Calculated properties

Within r2SCAN molecular dynamics, the recoil ejection of NH2 from the surface of Si3N4(0001) (β phase, NH2 coverage: 6.0 nm⁻², NH coverage: 6.0 nm⁻²) (5.573 eV center-of-mass recoil of NH2 along the outward normal, with its N atom 0.86 Å below the highest atom and 1 N-Si bond to the substrate, cell area 1.50 nm², T = 0 K, one trajectory) is found to have a restoring force on NH2 at 6.61 fs of 3.86 eV/Å, a restoring force on NH2 at 14.99 fs of 3.29 eV/Å, a restoring force on NH2 at 26.63 fs of 2.10 eV/Å, a restoring force on NH2 at 44.63 fs of 0.43 eV/Å, a restoring force on NH2 at 67.13 fs of 0.29 eV/Å and a restoring force on NH2 at 95.63 fs of 0.10 eV/Å.